First-principles data

α-cristobalite SiO2(101) slab with single (Q3) silanols at a coverage of 4.9 nm⁻², surface Si atom (bonded to 3 O, and to S of the adsorbate; 1.2 Å below the adsorbate-free surface's top heavy atom) beside adsorbed atomic S, adsorbed at an areal density of 0.61/nm² by PBEsol ΔSCF on r2SCAN+rVV10 geometries (remark: its lab check passed, but had no case like this; at best metastable, as a reacted form is lower; a bond of the surface opens) → Si 2p3/2 XPS peak position on a binding-energy scale zeroed at the adsorbate-free surface's vacuum level and calibrated with one measured line 107.97 eV, Si 2p3/2 binding energy shift relative to the substrate peak -0.43 eV
InGaZnO4 [P2/m], antisite Zn on the Ga sublattice, cation-ordered structure, lowest-energy configuration for each charge state by HSE06 (remark: not checked against measurements) → relaxation volume for q = +1, E_F at the VBM 7.1 Å^3, trace of the relaxation volume tensor for q = +1, E_F at the CBM 10.8 Å^3
Si [Fd-3m], periodically ordered alloy containing 1 Pb_Si per 16 Si lattice sites, charge-neutral Si15Pb cell with F-43m symmetry, sheared on the (111) plane in the [11-2] direction, remaining stresses relaxed to zero by r²SCAN → length of the most stretched Si–Pb bond at 0% shear strain 2.542 Å, length of the most stretched Si–Pb bond at 1.4% shear strain 2.543 Å, length of the most stretched Si–Pb bond at 3.5% shear strain 2.543 Å, length of the most stretched Si–Pb bond at 7% shear strain 2.548 Å, length of the most stretched Si–Pb bond at 10.5% shear strain 2.556 Å, length of the most stretched Si–Pb bond at 14% shear strain 2.565 Å